First-principles data

PBE+D3(BJ) predicts that trigonal ZrTiS4 (space group P-3m1) has a lattice constant a of 3.509 Å, a lattice constant c of 11.23 Å, a calculated density of 3.706 g cm⁻³, a mean nearest-neighbour distance of 2.488 Å and a mean interatomic distance between sulfur and its 3 nearest neighbouring atoms of 2.488 Å.
r²SCAN predicts that an atomically thin sheet of WTe2 (two layers, parallel, Te over Te) has an EA of 3.6 eV.
PBE predicts that MnFeNi2Ge2 (space group P-3m1) (1 + 1 superlattice) has a net magnetic moment μ of 0.9 μB/atom.
SevenNet-l3i5+D3(BJ) (machine-learned potential) gives HfZrTiSnO8 (space group C222) (2 + 2 superlattice) a G_Hill of 41.09 GPa, a Young's modulus (Voigt–Reuss–Hill average) of 114.3 GPa, a Poisson's ratio (Voigt–Reuss–Hill average) of 0.391, a longitudinal wave velocity of the polycrystalline aggregate of 6.316 km s⁻¹, a transverse sound velocity vt of the polycrystalline aggregate of 2.671 km s⁻¹ and an elastic-constant Debye temperature TD of 377.1 K.
HSE06@PBE gives trigonal H2CaCdO2Cl2 (space group P3m1) (1 + 1 superlattice) a calculated VBM–CBM gap of 4.7 eV.
r²SCAN predicts that tetragonal In4P2SbAs (space group P-4m2) (1 + 1 superlattice) (remark: doubtful: the gap is so narrow that the bands may be inverted) has a hole conductivity effective mass (directional harmonic mean) of 0.058 m₀.
PBEsol+D3 gives an atomically thin sheet of InTe (two layers, turned 180°, Te over Te) an EA of 3.9 eV.
PBE predicts that AgPt (space group P3m1) (4 + 4 superlattice) has an atomic volume of 17 Å³ per atom.